formula, space group, system, functional, result
Ag2Mg2CO, "R3m, #160", -, PBEsol, DOS near EF (about ±0.2 eV) 0.291 states/eV per atom
FeNbAs2Cl2, "P-6m2, #187", +2% biaxial strain in the (0001) plane, r2SCAN+rVV10, DOS near EF (about ±0.2 eV) 0.614 states/eV per atom; spin polarization near the Fermi level -22.72 %; largest local magnetic moment (spin contribution) 2.206 Bohr magnetons
Cu6GaBi, "Pmm2, #25", -, r²SCAN, DOS near EF (about ±0.2 eV) 0.275 states/eV per atom
TiSnS2Se2, "P2/m, #10", on the lattice of TiPtS2Se2, LDA, DOS near EF (about ±0.2 eV) 0.244 states/eV per atom